lithium at the Σ9 (114)[1-10] symmetric tilt grain boundary in bcc molybdenum, one solute atom per 0.84 nm²; RPBE (remark: the same calculation in r2SCAN missed its lab check); segregation energy at the most stable site, relative to a substitutional site in bulk Mo (negative = favorable segregation) -0.61 eV